Computed values

compound	space group	system	method	result
Ge3Ti5	P63/mcm	Si at the Ge position (Si_Ge), 1 of 12 replaced	MS0	DOS near EF (about ±0.4 eV) 0.631 states/eV per atom
Au3Sn2	Fdd2	-	OFR2	DOS near EF (about ±0.2 eV) 0.296 states/eV per atom
Sc4Pt2AgZn	R-3m	(11-20) surface, 4.7 Å film	HISS	DOS near EF (about ±0.2 eV) 0.627 states/eV per atom
AuCaSi3Sr	Fmmm	neutral Ca-on-Sr antisite (Ca_Sr), 24-atom cell, chemical potentials of the pure elements	DFT-r2SCAN	formation enthalpy 0.04 eV